{"compound": "barium dysprosium oxide (Ba3Dy4O9)", "space_group": "R32, No. 155", "method": "r²SCAN0", "electronic dielectric constant": 3.56, "lowest zone-centre optical mode frequency [cm-1]": 12, "frequency of the highest optical mode at the Γ point (LO–TO splitting included) [cm-1]": 691}
{"compound": "Nb3B2", "space_group": "P4/mbm", "system": "(310) surface", "expt.": "Nb3B2 (P4/mbm): work function 3.35 eV (extrapolated to 0 K from linear high-temperature dependence)", "method": "r2SCAN", "work function [eV]": 4.1}
{"compound": "copper niobium oxide (Cu2Nb4O11)", "space_group": "Cc, No. 9", "method": "r2SCAN", "cell volume per atom [Å³/atom]": 12}
{"compound": "intermetallic DyMgAl", "space_group": "P-62m, No. 189", "method": "r2SCAN", "crystallographic density D_x [g/cm³]": 5.03, "E_hull (compound itself excluded from the hull) [meV atom⁻¹]": -7, "DOS(E_F) [per eV per atom]": 0.16}